Computed values

formula  space group  theory  remark  Debye temperature from elastic constants [K]
AlCo$_2$La$_2$  Immm, orthorhombic  HSE06  -  207.5
Pb$_4$CdS$_5$  Immm, orthorhombic  LDA  -  236.2
MnSrBaTeO$_6$  F$\bar{4}$3m, cubic  PBEsol  not the ground state  383.0
TiWSi$_2$  P4mm, tetragonal  PBEsol  -  520.6